Mo$_{2}$W (010) (space group C2/m), 4.4 Å thick layer; EAM (force field); surface energy γ: 2.31 J m-2
Ru$_{2}$Mg$_{3}$ (001) (space group P4$_{1}$32), 3.4 Å thick layer; PET-MAD-S 1.6 (machine-learned potential); surface energy γ: 1.53 J m-2
MnTa (100) (space group Cmmm), 11.1 Å thick layer; r²SCAN (remark: doubtful: it includes the strain energy of another functional's geometry); surface energy γ: 1.93 J m-2
Al$_{2}$NP (11$\bar{2}$0) (space group P3m1), 8.7 Å thick layer; MACE-MPA-0 (machine-learned potential); surface energy γ: 0.59 J m-2
epsilon-Ti$_{2}$N (100), 9.9 Å thick layer; PBE; surface energy γ: 2.76 J m-2
Ru4CoNiAl6 (space group Cmmm), (010) surface, 18.5 Å film; r²SCAN (remark: doubtful: it includes the strain energy of another functional's geometry); surface energy γ: 2.40 J m-2
Al$_{3}$CuNi$_{2}$ (010) (space group Cmmm), 6.1 Å thick layer; PBEsol; surface energy γ: 1.73 J m-2
GeSi$_{3}$C$_{3}$Sn (11$\bar{2}$0) (space group P3m1), 6.7 Å thick layer; PET-MAD-S 1.6 (machine-learned potential); surface energy γ: 1.08 J m-2
SnGeO$_{4}$ (100) (space group Cmmm), 9.7 Å thick layer; PBEsol; surface energy γ: 1.24 J m-2
C49 TiSi$_{2}$ (001), 5.4 Å thick layer; LDA (remark: doubtful: it includes the strain energy of another functional's geometry); surface energy γ: 2.09 J m-2
Sc3In2N5 (space group I4/mmm), (110) surface, 4.6 Å film; r²SCAN (remark: doubtful: it includes the strain energy of another functional's geometry); surface energy γ: 1.15 J m-2
Sn$_{2}$ZnNa$_{6}$ (010) (space group C2/m), 8.1 Å thick layer; PET-OMAD-S (machine-learned potential); surface energy γ: 0.40 J m-2
L12 NiAu$_{3}$ (111), 4.6 Å thick layer; EAM (force field); surface energy γ: 1.03 J m-2
LiFeAs (space group P4/nmm), (100) surface, 5.6 Å film; SevenNet-l3i5 (machine-learned potential); surface energy γ: 0.95 J m-2
TiZrSi$_{2}$ (010) (space group Pmc2$_{1}$), 15.5 Å thick layer; PET-OMat-S (machine-learned potential); surface energy γ: 2.14 J m-2
Zn$_{3}$HgCdS$_{5}$ (11$\bar{2}$0) (space group R3m), 3.9 Å thick layer; PBEsol; surface energy γ: 0.30 J m-2
FeCo (010) (space group P2$_{1}$/m), 4.0 Å thick layer; PBE; surface energy γ: 2.26 J m-2
L1₁-ordered CuPt (10$\bar{1}$0), 3.9 Å thick layer; PET-OMat-S (machine-learned potential); surface energy γ: 1.76 J m-2
MoB4 (space group Immm), (110) surface, 10.1 Å film; LDA (VWN) (remark: doubtful: it includes the strain energy of another functional's geometry); surface energy γ: 2.37 J m-2
chalcopyrite CuGaSe2 (space group I-42d), (110) surface, 3.9 Å film; PET-OMat-S (machine-learned potential); surface energy γ: 0.27 J m-2
AlBN$_{2}$ (11$\bar{2}$0) (space group P3m1), 7.1 Å thick layer; PBE; surface energy γ: 0.74 J m-2
FeSi-type OsSi (space group P213), (001) surface, 11.9 Å film; r²SCAN (remark: doubtful: it includes the strain energy of another functional's geometry); surface energy γ: 2.95 J m-2
LiPS3 (space group C2/m), (110) surface, 5.6 Å film; MACE-MPA-0 (machine-learned potential); surface energy γ: 0.03 J m-2
Re$_{2}$SiGe (001) (space group P2$_{1}$), 9.7 Å thick layer; PBEsol; surface energy γ: 2.44 J m-2